crystal & space group & system & theory & remark & result \\
\hline
alpha-quartz silicon(IV) oxide & - & Li at an interstitial site adjacent to C at the Si position, defect charge +1, C2 point symmetry & HSE06 at r2SCAN's lattice & - & average distance between the defect C atom and 2 neighboring O atoms 1.360 angstrom \\
wurtzite gallium mononitride & P6$_3$mc, #186 & Pd at the Ga position, energetically preferred configuration in each charge state & HSE06 & not checked against measurements & shift of the defect formation energy on -1.5% hydrostatic volume change, q = +1, Fermi level pinned at the valence band maximum 88 meV; shift of the defect formation energy on +1.5% hydrostatic volume change, q = +1, Fermi level pinned at the valence band maximum -85 meV; change in defect formation energy at -2% biaxial strain in the (001) plane for charge state +1, with the Fermi level at the VBM 370 meV; change in defect formation energy at +2% biaxial strain in the (001) plane for charge state +1, with the Fermi level at the VBM -239 meV; strain-induced shift in formation energy for the lowest-energy defect orientation, uniaxial stress along [100], -1% strain, q = +1, E$_F$ = E$_{VBM}$ 97 meV; strain-induced shift in formation energy for the lowest-energy defect orientation, uniaxial stress along [100], +1% strain, q = +1, E$_F$ = E$_{VBM}$ -30 meV \\
amorphous GaZnO_x (Ga/Zn = 5/1) & - & Ga atom (bonded to 4 O; 3.32 Å from the defect) at an O vacancy holding one H (charge -1; as H on metal; the missing O was bonded to 3 Ga; nearest metals Ga at 1.5 Å, Ga at 1.7 Å, Ga at 1.9 Å, Ga at 3.3 Å and Ga at 3.5 Å) & LAK on r2SCAN geometries & such values missed their lab check; a learned potential made the glass; metals trap two of the electrons, and in HSE06 such forms are almost never as stable as charge +1 & ⁷¹Ga C_Q 23.8 MHz \\
clean a-InGaZnO$_4$ slab & - & C atom (in C2H5; bonded to 2 H and C, and to Ga of the surface) of reacted AlEt3 (split into C4H10Al (on O) and C2H5 (on Ga)), areal coverage of 0.86 per square nanometer & r2SCAN ΔSCF on r2SCAN+rVV10 geometries & its lab check passed, but had no case like this; one small patch, and a learned potential made the glass; other products may be lower & C 1s XPS peak position on a binding-energy scale zeroed at the adsorbate-free surface's vacuum level and calibrated with one measured line 289.73 eV \\
hcp Ru(0001) / 7 H atoms nm⁻² / hcp Ru(0001) & - & stack given from the bottom upwards, close-packed rows aligned & r²SCAN & this method missed its lab check; an idealized interface & smallest work of separation among the possible fracture planes 4.59 J m-2 \\
electron-induced heterolytic dissociation GaH$_3$(AsH$_3$) → GaH$_3$⁻ + AsH$_3$⁺ in the gas phase & - & - & B2GP-PLYP-D3(BJ)//ωB97X-D3(BJ) & not checked against measurements & thermochemical onset at 0 K 9.85 eV \\
gas-phase reaction SiBr2Cl2 → SiBr2Cl + Cl & - & - & a collision-limit estimate on PBE0-D3(BJ) with Lindemann falloff & not checked against measurements & upper-limit log10 k (k in s⁻¹) at 300 °C with 100 Pa of N$_2$ as bath gas -22.5 \\
monoclinic HfO$_2$(-111) fluorinated to 18.3 F atoms/nm² & - & C atom (bonded to 3 H and Si; one of 3 alike) of intact adsorbed SiMe3(NMe2), areal coverage of 0.76 per square nanometer & r2SCAN on r2SCAN+rVV10 geometries & the surface is metastable, as it has a lower form; a bond of the surface opens & Q$_{Bader}$ of C (ground state) -0.85 e; QTAIM charge of C in the presence of the core hole, including the hole's charge -1.42 e; gain in QTAIM electron population of the adsorbate due to the core hole (exaggerates the charge transfer) 0.06; CLS_max − CLS_min for C 1s over like atoms (initial state) 0.22 eV \\
amorphous Al2O3 with 7.2 OH per nm² & - & MoF6 adsorbed on a full inhibitor layer of (dimethylamino)trimethylsilane (bound by SiMe3(NMe2) + H* → SiC3H9* + C2H7N; 2.7 per nm²), less one molecule per cell,, 1.11 nm² cell & optB88-vdW//r2SCAN+rVV10 & not checked against measurements; one patch of a glass that a learned potential made; the slab has a lower form & E$_{ads}$ of the molecule (negative = bound) -0.96 eV \\
CHCHCCH* dissociation into CHCHC* and CH* on Rh(111) & - & - & RPBE//rev-vdW-DF2 & not checked against measurements & Δ$_r$E for separately adsorbed species -0.09 eV \\
transition state in the aqueous oxidation of the Ge-Ge bond of GeH2(OH)-GeH3 (a cluster model of germanium) by HO2⁻ & - & 3 further explicit waters, etchant at 1 mol/L, one-step oxidation; at this point: 2 Ge-O bonds form, Ge-Ge breaks, O-O breaks and H transfer & B3LYP-D4/C-PCM & - & internuclear distance of the scissile Ge–Ge bond to the leaving group 2.634 angstrom; unsigned wavenumber of the imaginary mode 489 cm^-1; Ge···O distance for the bond being formed 1.900 angstrom; bond angle between the attacking and departing groups 66 deg \\
the transition state of the gas-phase silylation Sn(CH3)4 + SiH4 → Sn(SiH3)(CH3)3 + CH4 & - & singlet path & ωB97X-D3(BJ) & - & incipient H–C bond distance 1.34 angstrom; Mayer bond order of the developing hydrogen–carbon bond 0.44 \\
copper & Fm-3m, #225 & F at an interstitial site, lowest-energy site, F referenced to gas-phase F$_2$ & r2SCAN+rVV10 on rescaled r2SCAN geometries & not checked against measurements & energy of solution ΔE$_{sol}$ (ZPE not included) 0.25 eV; heat of solution with the ZPE correction calculated in r2SCAN 0.27 eV \\
gas-phase reaction Al(N(CH3)2)2I → Al(N(CH3)2)2 + I & - & - & r2SCAN+rVV10//PBE0-D3(BJ) & not checked against measurements & reaction enthalpy at 298 K 347.4 kJ/mol \\
NMe3 adsorbed on diamond(100)-(2×1), with one H on each dimer atom & - & associative (non-dissociative) adsorption at 0.99 nm⁻² & rev-vdW-DF2//r2SCAN+rVV10 & not checked against measurements & E$_{ad}$ (negative values indicate attraction to the surface) -0.33 eV \\
the aqueous cleavage of the Ge-Si bond of Ge(OSiH3)3-SiH3 (a cluster model of SiGe under its native oxide) by F⁻ & - & 3 further explicit waters, etchant at 1 mol/L, associative path & ωB97M-V/SMD//B3LYP-D4 & this method missed its lab check; no saddle was found, so a constrained structure stands in for it & ΔE$_{elec}$ of TS1 (Ge-F formation) vs. separated reactants -35.6 kJ/mol \\
amorphous Cu60Zr40 & - & without spin & r²SCAN & not checked against measurements; a learned potential made the glass & specific mass 7.67 g/cm³; density of states at the Fermi level 0.73 states/(eV atom) \\
Si-doped monoclinic Hf$_{0.5}$Zr$_{0.5}$O$_2$ (P21/c) with 6.25% of cation sites substituted & - & in-plane cell vectors of the polar phase's (001) plane scaled by -2% biaxial strain, own orientation of lowest energy, one special quasi-random Hf$_{15}$Zr$_{15}$Si$_2$O$_{64}$ cell & r2SCAN+rVV10 & not checked against measurements; the monoclinic phase is strongly distorted & min(a$_{pc}$, b$_{pc}$, c$_{pc}$) 4.922 angstrom; b$_{pc}$ (a$_{pc}$ ≤ b$_{pc}$ ≤ c$_{pc}$) 5.188 angstrom; longest pseudocubic lattice constant 5.404 angstrom \\
inward diffusion of C at the Ir(100) surface & - & 1.7 C atoms/nm², from its most stable site on the surface to that up to 2.15 Å deep & r2SCAN+rVV10 on rescaled rev-vdW-DF2 geometries & the real surface reconstructs, unlike this one & overall activation barrier E$_a$ (not ZPE-corrected) 2.79 eV \\
the reaction AlFI3* → AlI3* + F* on Al-terminated Al3Ti(110) & - & - & harmonic transition-state theory on RPBE//rev-vdW-DF2 & the path may rise further; only an estimate, as no saddle converged; further bonds break past the saddle & log10(k$_f$/s⁻¹) at 200 °C 1.6; log10(k$_f$/s⁻¹) at 300 °C 3.6; log10(k$_f$/s⁻¹) at 400 °C 4.9; log₁₀(k_−1/s⁻¹), reverse step, per site with θ = 1 for each reacting adsorbate, T = 300 °C 1.0 \\
molecular O$_2$ interstitial defect in amorphous InGaO (In/Ga = 3/1) & - & at a void-edge site hosting molecular O$_2$ (S = 1) at q = 0, neither O coordinated to a metal, E$_F$ = E$_C$, O$_2$ gas reference & HSE06 & a learned potential made the glass; not checked against measurements, and a related check on crystals missed; without dispersion; one site in one model & defect formation energy, q = 0 1.42 eV; defect formation energy, q = -1 1.03 eV; defect formation energy, q = -2 0.74 eV \\
Mg at the coincidence interface of Mo(110) with O-terminated α-quartz SiO2(0001) & - & one solute atom per 1.19 nm², matched at 17:6 surface cells, rotated by 4.7°, SiO2 strained by -0.9% and -4.3% & r²SCAN & not checked against measurements; an idealized interface, with no sites tried inside the SiO2; the partner has distorted; the conductor would break within itself first; the fracture surfaces are metastable; the bare oxygen-rich face may have a lower form & ΔE$_{seg}$^s, bulk Mo substitutional site → Mo fracture surface (negative if segregation is favored) -2.87 eV \\
non-crystalline Os$_2$Al$_3$ & - & prepared by the melt-quenching technique & PBEsol & a learned potential made the glass & DOS at E$_F$ 0.45 states/(eV atom); energy above the I4/mmm crystal 0.312 eV/atom \\
TiN(100) (clean surface) & - & surface Ti atom (bonded to 5 N, and to 2 C of the adsorbate; 0.3 Å above the adsorbate-free surface's top heavy atom) beside intact adsorbed tricarbonyl(2,3-dimethylbutadiene)ruthenium, areal coverage of 0.86 per square nanometer & RPBE ΔSCF on r2SCAN+rVV10 geometries & its lab check passed, but had no case like this; its calibration, in a metal, may not carry over & Ti 2p3/2 XPS peak position on a Fermi-referenced binding-energy scale calibrated with one measured line 454.88 eV \\
Al$_{0.75}$Sc$_{0.25}$N:O in the held-flat layered hexagonal structure, O on 12.5% of anion sites, compensating cation vacancies on 4.17% of cation sites & - & cell and ions relaxed to zero stress, single Al$_{34}$Sc$_{12}$N$_{42}$O$_6$ SQS cell & LDA & not checked against measurements & total energy relative to the wurtzite structure 69.3 meV per formula unit \\
thermal ALD of Mo on Mo(110) from Mo(N(CH3)2)4, then NH3, then H2 & - & doses: 10 Pa for 2 s then 100 Pa for 10 s then 100 Pa for 10 s, with 5 s purges & a mean-field microkinetic model on r2SCAN+rVV10//rev-vdW-DF2 (worse than guessing on published processes) & this model missed its lab check; the model has no sink for the precursor's carbon, so any that stays limits growth; saturation is unsure, as dense layers rebuild the surface; no growth of Mo, with solid C favoured; that may be false, as this functional puts deposition too far uphill & net growth per cycle of molybdenum at a deposition temperature of 100 °C 0.00 atoms/nm² \\
Al$_2$O$_3$ on the As-terminated (001) face of GaAs & - & Ga atom (bonded to 4 As at 2.45 to 2.46 Å; 8.2 Å into the GaAs from the interface) in a stack & HSE06 & one small model of the interface & Ga IAO charge (ground state) 0.08 e \\
aqueous [Fe(NH3)4(H2O)2]³⁺ & - & octahedral, sextet & B3LYP-D4/C-PCM with no outer waters & - & bond length r(O-H) at the H bearing the most positive charge 0.974 angstrom; zero-point energy 532.0 kJ/mol; coordination number of Fe 6 \\
single Cu adatom on one-layer MoTe$_2$ & - & - & transition-state theory on PBEsol with r2SCAN+rVV10's prefactor & the same calculation in r2SCAN+rVV10 missed its lab check on barriers & hopping rate per path in the easiest direction at 25 °C 1.5e+07 s⁻¹; hopping rate per path in the easiest direction at 100 °C 1.9e+08 s⁻¹; hopping rate per path in the easiest direction at 250 °C 3.7e+09 s⁻¹; hopping rate per path in the easiest direction at 400 °C 1.9e+10 s⁻¹ \\
non-crystalline Si$_3$N$_4$ with 4.3 surface NH$_2$ and 4.3 surface NH per square nanometer & - & reaction N-[C2H6ClSi]* + Hf(NMe2)4 → N-Hf(NMe2)3* + [C2H6ClSi]NMe2 (Hf(NMe2)4 = tetrakis(dimethylamido)hafnium) at a full inhibitor layer of dichlorodimethylsilane (bound by SiMe2Cl2 + H* → SiC2H6Cl* + HCl; 2.6 per nm²), less one molecule per cell,, cell footprint 1.16 nm², gas pressure set to 10 Pa & transition-state theory on r2SCAN+rVV10 & not checked against measurements; a higher saddle may lie on the way; an unconfirmed saddle; its edge-sharing tetrahedra may be unusually reactive; one patch of a glass that a learned potential made; the slab has a lower form; with estimated vibrations & log10 A (s⁻¹), reaction from the adsorbed state, 250 °C 9.1; log10 of the rate constant from the adsorbed state in s⁻¹ at 250 °C -19.0 \\
HfF$_4$ in its bulk form & C2/c & etch reaction HfF4(s) + 3 CH3COOH(g) → HfF(CH3COO)3(g) + 3 HF(g) & HSE06-D3(BJ)//r2SCAN+rVV10 & only r2SCAN+rVV10 has a lab check's verdict & energy change of the overall reaction per etched atom 2.55 eV \\
gas-phase ion-pair formation e⁻ + TeH(tBu) → Te(tBu)⁺ + H⁻ + e⁻ & - & - & r2SCAN-D4//ωB97X-D3(BJ) & not checked against measurements & thermochemical onset at 0 K 9.88 eV \\